{"compound": "In₂Ca₂SrGe(010) surface", "space_group": "Cmcm, #63", "system": "film thickness 17.5 Å", "method": "r²SCAN", "mean distance to the nearest neighbour [Å]": 3.035, "distance between the film's outermost nuclei [Å]": 15.51, "shortest distance between two atoms [Å]": 2.824}
{"compound": "CuAu₂Ta", "space_group": "P4/mmm, #123", "method": "EAM (force field)", "remark": "doubtful: it relaxed to a cell whose proportions differ from the given one's by over 8%", "shear modulus (Hill average) [GPa]": 20.52, "Young's modulus (Hill average) [GPa]": 58.31, "elastic constant C11 [GPa]": 123.7, "elastic constant C12 [GPa]": 120.1, "elastic constant C13 [GPa]": 137.2, "elastic constant C33 [GPa]": 175.5}
{"compound": "AuCu4Sn3", "space_group": "Pmm2", "system": "Pt substituting for Au, 1 in 4", "method": "vdW-DF-cx", "density of states within about 0.4 eV of the Fermi level [states/eV per atom]": 0.408}
{"compound": "MgLa₂CBi", "space_group": "P4/mmm, #123", "system": "neutral magnesium vacancy, calculated in a cell of 40 atoms", "method": "r²SCAN", "mean outward shift of the defect site's first shell of neighbours [Å]": 0.223, "largest shift of a host atom [Å]": 0.223}
{"compound": "HgGeSe", "space_group": "P2₁/m, #11", "method": "PBEsol", "lattice constant a [Å]": 3.953, "lattice constant b [Å]": 3.952, "lattice constant c [Å]": 8.935, "density [g/cm³]": 8.380, "mean distance to the nearest neighbour [Å]": 2.676, "β of the conventional cell [°]": 90.19}
{"compound": "Al₅Ni₂TaTi₂(101) surface", "space_group": "P4/mbm, #127", "system": "film thickness 5.3 Å", "method": "HSE06", "density of states within about 0.2 eV of the Fermi level [states/eV per atom]": 0.409}
{"compound": "CsPSSe₂", "space_group": "Immm, #71", "method": "PBEsol", "shear modulus (Hill average) [GPa]": 4.92, "Young's modulus (Hill average) [GPa]": 12.36, "Poisson's ratio (Hill average)": 0.258, "longitudinal speed of sound in a polycrystal [km/s]": 2.019, "transverse speed of sound in a polycrystal [km/s]": 1.154}
{"compound": "Al₄Pt₂RhRu(110) surface", "space_group": "P4mm, #99", "system": "film thickness 6.5 Å", "method": "r²SCAN", "surface energy [J/m²]": 1.62}
{"compound": "TaTiAlO₆(100) surface", "space_group": "P4₂nm, #102", "system": "film thickness 4.6 Å", "method": "AM05", "remark": "doubtful: it includes the strain energy of another functional's geometry", "surface energy [J/m²]": 1.05}
{"compound": "Sn5Te7", "space_group": "P-3m1", "system": "Br substituting for Te (site 1 of 4), 1 in 21", "method": "r²SCAN", "density of states within about 0.4 eV of the Fermi level [states/eV per atom]": 0.485}
{"compound": "GaMg₃(311) surface", "space_group": "Pm-3m, #221", "system": "film thickness 11.7 Å", "method": "PBEsol", "work function [eV]": 3.67}
{"compound": "RhNiZn2", "space_group": "Fm-3m", "system": "neutral Zn vacancy, 32-atom cell, from the pure elements", "method": "r²SCAN", "defect formation energy [eV]": 2.66}
{"compound": "ordered In₀.₅Al₀.₅As₀.₅Sb₀.₅(100) surface", "space_group": "Pmn2₁, #31", "system": "film thickness 15.1 Å", "method": "HSE12", "remark": "doubtful: it includes the strain energy of another functional's geometry", "surface energy [J/m²]": 0.53}
{"compound": "In₂BP₃(100) surface", "space_group": "I-4m2, #119", "system": "film thickness 3.7 Å", "method": "mTASK", "computed smallest direct gap [eV]": 1.206}
{"compound": "Bi₂LaO₄I", "space_group": "P4/mmm, #123", "system": "neutral antisite iodine on the bismuth sublattice, pure-element reservoirs, 32-atom supercell", "method": "PBEsol", "defect formation energy [eV]": 2.74}
{"compound": "Al₂PdFe₂B₂(100) surface", "space_group": "Cmmm, #65", "system": "film thickness 7.2 Å", "method": "HSE06", "remark": "doubtful: it includes the strain energy of another functional's geometry", "surface energy [J/m²]": 2.40}
{"compound": "AuBa₂O₂Br", "space_group": "R-3m, #166", "method": "SevenNet-l3i5 (machine-learned potential)", "volume [Å³ per atom]": 28.0}
{"compound": "Ni₂Pt₃Fe₄", "space_group": "C2/m, #12", "method": "PBEsol", "lattice constant a [Å]": 8.313, "lattice constant b [Å]": 3.667, "lattice constant c [Å]": 7.823, "density [g/cm³]": 13.63, "mean distance to the nearest neighbour [Å]": 2.553, "β of the conventional cell [°]": 108.9}
{"compound": "chalcopyrite CuInSe2", "space_group": "I-42d", "system": "Bi substituting for In, 1 in 8", "method": "HSE06", "remark": "doubtful: it includes the strain energy of another functional's geometry", "substitution energy [eV]": 1.66}
{"compound": "InAuTe₂(001) surface", "space_group": "I-42m, #121", "system": "film thickness 6.9 Å", "method": "HSEsol", "computed band gap [eV]": 2.24}
{"compound": "Rh₄Fe", "space_group": "I4/mmm, #139", "system": "iron-site nickel, 1/5 substitution", "method": "PET-OMat-S (machine-learned potential)", "remark": "not the ground state", "substitution energy [eV]": 0.03}
{"compound": "BiSe₂", "space_group": "C2/m, #12", "system": "2D sheet, 1-layer", "method": "r2SCAN+D3(BJ)", "cleavage energy [J/m²]": 0.44}
{"compound": "Sr2Cu4SnGe3", "space_group": "P-4m2", "system": "neutral Cu-on-Sn antisite, 40-atom cell, from the pure elements", "method": "optPBE-vdW", "remark": "doubtful: it includes the strain energy of another functional's geometry", "defect formation energy [eV]": 0.21}
{"compound": "CoRuY₂Si₂", "space_group": "P-4m2, #115", "system": "neutral ruthenium vacancy, calculated in a cell of 24 atoms", "method": "HSE06", "density of states within about 0.4 eV of the Fermi level [states/eV per atom]": 0.391}